Mo4N3 (I4/mmm) by N12 -> density of states within about 0.2 eV of the Fermi level 0.909 states/eV per atom
Pt7Ni (Fm-3m), -1% [111] uniaxial strain by HSE06 hybrid DFT -> density of states within about 0.2 eV of the Fermi level 0.545 states/eV per atom, spin polarisation near the Fermi level -11.22 %, largest spin moment on one atom 1.520 μB
Fe3As (P63/mmc) by DFT-LDA -> density of states within about 0.2 eV of the Fermi level 0.976 states/eV per atom, spin polarisation near the Fermi level -16.30 %, largest spin moment on one atom 2.277 μB
LaIr2Zn2 (I4/mmm) by HSE06 hybrid DFT -> density of states within about 0.2 eV of the Fermi level 0.438 states/eV per atom
Zr4Ir2Co (R-3m), ε_biax = +1% in the (0001) plane by DFT (PBEsol) -> density of states within about 0.2 eV of the Fermi level 0.720 states/eV per atom, spin polarisation near the Fermi level 20.13 %, largest spin moment on one atom 0.926 μB, energy relative to the unstrained cell 1.850 meV/atom, mean in-plane stress, positive in tension 1.685 GPa
Sc2CoPb (P4/mmm) by r2SCAN meta-GGA (remark: doubtful: it relaxed to a cell whose proportions differ from the given one's by over 8%) -> density of states within about 0.2 eV of the Fermi level 0.388 states/eV per atom, mean Fermi velocity 5.048 10⁵ m/s, spin polarisation near the Fermi level 14.35 %, largest spin moment on one atom 1.721 μB, orbital moment of the most magnetic element 0.051 μB
gold monosulfide (Fm-3m) by PBEsol+D3(BJ) -> density of states within about 0.2 eV of the Fermi level 0.425 states/eV per atom, mean Fermi velocity 10.63 10⁵ m/s, energy relative to the P21/c structure 97.99 meV/atom
Ti3GeSi5 (I4mm) by DFT (PBEsol) -> density of states within about 0.2 eV of the Fermi level 0.782 states/eV per atom